{"formula": "Cu (copper)", "sg": "Fm-3m", "case": "Co impurity on the (111) surface, Co substituting for a mid-terrace surface Cu atom on unreconstructed vicinal (332), close-packed B-type steps (triangular microfacet), terrace width 11.7 Å, one Co per 7.6 Å of step", "xc": "LDA on rescaled PBEsol geometries", "magnetic moment of Co [μB]": 1.1}
{"formula": "RuSi (ruthenium monosilicide)", "sg": "Pm-3m", "case": "Co on the Ru site (CoRu)", "xc": "RPBE on r2SCAN geometries", "remark": "a structure wasn't relaxed in its final electronic state", "magnetic moment of Co [μB]": 0}